DFT results

* NaK2SbO4 [I-4, tetragonal]: DFT (LDA) (remark: doubtful: it includes the strain energy of another functional's geometry) E_f -1.80 eV/atom
* Na3BrI2 [Imm2, orthorhombic]: PET-OMat-S (machine-learned potential) E_f -1.43 eV/atom
* TiGaInScO6 [R3, rhombohedral]: r2SCAN+rVV10 E_f -2.72 eV/atom
* tilasite (MgCaAsO4F): DFT (PBEsol) E_f -2.52 eV/atom
* Co4KRbTe4 [C2/m, monoclinic], ferromagnetic configuration: DFT (r2SCAN) (remark: doubtful: it includes the strain energy of another functional's geometry) E_f -0.30 eV/atom
* MnMoSe4 [C2/m, monoclinic]: SOGGA (remark: doubtful: it includes the strain energy of another functional's geometry) E_f -0.39 eV/atom
* Sn2Hg2S3Te [P4mm, tetragonal]: TPSS E_f -0.22 eV/atom
* WAgCoCu [F-43m]: DFT (LDA) (remark: doubtful: it includes the strain energy of another functional's geometry) E_f 0.57 eV/atom
* Mo2Sb3 [R-3c, rhombohedral]: PET-OMat-S (machine-learned potential) E_f 0.20 eV/atom
* ScHf3C2Te2 [P-3m1], P-3m1 order with 17% unlike pairs: rMS-RPBEl (remark: doubtful: it includes the strain energy of another functional's geometry) E_f -0.90 eV/atom
* Au2Ni5FeN2 [I4/mmm, tetragonal]: PET-OMat-S (machine-learned potential) E_f -0.06 eV/atom
* TaVSi3C5 [P3m1]: RPA@PBEsol (remark: doubtful: it includes the strain energy of another functional's geometry) E_f -0.06 eV/atom
* ZnLa2Si [P4/mmm, tetragonal]: DFT (r2SCAN) E_f -0.49 eV/atom
* ZrO2 [P3121]: MACE-MPA-0 (machine-learned potential) E_f -3.20 eV/atom [experiment: ZrO2 (phase not stated): formation enthalpy = -1100.6 kJ/mol (298 K)]
* Ca3SiO [Pm-3m]: hybrid DFT (HSE06) (remark: doubtful: it includes the strain energy of another functional's geometry) E_f -1.51 eV/atom
* TaSn3Te8 [P-3m1]: DFT (LDA) (remark: doubtful: it includes the strain energy of another functional's geometry) E_f -0.08 eV/atom